Sr3Y2O6 in I4/mmm by r2SCAN meta-GGA => mean atoms-in-molecules (AIM) basin volume for Sr 18.4 Å^3, mean atoms-in-molecules (AIM) basin volume for Y 13.2 Å^3, mean atoms-in-molecules (AIM) basin volume for O 17.7 Å^3
Co8O2(TeO6)(AsO4)2 in P21/c by r2SCAN+U => electron occupation of the 3d subshell per cobalt atom 7.2, band center ε_3d − E_VBM of occupied Co states -2.97 eV, electron occupation of the 4s subshell per arsenic atom 0.5, band center ε_4s − E_VBM of occupied As states -9.95 eV, electron occupation of the 4p subshell per arsenic atom 1.2, band center ε_4p − E_VBM of occupied As states -6.15 eV
AgP4N7 in Pmn21 by r2SCAN meta-GGA => electron effective mass along [100] 1.0 m0, electron m* (∥ c) 1.1 m0, electron effective mass along [010] 2.3 m0
LaTi4N6 in Cmcm by r2SCAN meta-GGA => imaginary part of the interband dielectric function at 0.5 eV 12, imaginary part of the interband dielectric function at 0.75 eV 18, imaginary part of the interband dielectric function at 1 eV 8.0, imaginary part of the interband dielectric function at 1.25 eV 3.1, imaginary part of the interband dielectric function at 1.5 eV 1.7, imaginary part of the interband dielectric function at 2 eV 2.6